[r2SCAN] Ag₁₁AuSn₄ (Pm), distant dopant pair (remark: doubtful): density of states within about 0.4 eV of the Fermi level = 0.276 states/eV per atom
[PBEsol] RuNiCu8Al2 (P3m1), Au substituting for Ni, 1 in 4: density of states within about 0.4 eV of the Fermi level = 0.530 states/eV per atom
[SCAN] Cr₂₃C₆ (Fm3̄m): density of states within about 0.4 eV of the Fermi level = 0.780 states/eV per atom
[LDA] Ti4SnSiN2 (P-6m2): density of states within about 0.4 eV of the Fermi level = 0.584 states/eV per atom